| crystal | symmetry | case | theory | remark | result |
|---|---|---|---|---|---|
| Sc<sub>4</sub>SiSe<sub>3</sub> | I4/mmm, No. 139 | -2% uniaxial deformation along [100] | PET-OMAD-S (machine-learned potential) | - | atomic volume 19.4 Å3/atom |
| Rb3VSe4 | I-43m | - | DFT (LDA) | - | formation energy -1.00 eV per atom |
| GaAlSSe<sub>2</sub> | Cc, No. 9 | - | DD-RSH-CAM | - | theoretical band-gap energy 3.74 eV |
| GaAlS2Se | Cm | +1.2% uniaxial strain along [010] | mTASK | - | theoretical band-gap energy 3.37 eV |
| InGa<sub>3</sub>As<sub>2</sub>Sb<sub>2</sub> | R3m, No. 160 | - | DFT (LDA) | - | atomic volume 26.4 Å3/atom |
| ScPdSn | P6<sub>3</sub>mc, No. 186 | - | PET-MAD-S 1.6 (machine-learned potential) | without LO-TO splitting | highest optical phonon frequency at Γ 235 cm^-1 |
| POF | P1, No. 1 | - | HSE06+D3(BJ) | - | atomic volume 16.1 Å3/atom |
| In2GaAl2P5 | R3m | - | DFT-r2SCAN | without LO-TO splitting | highest optical phonon frequency at Γ 454 cm^-1 |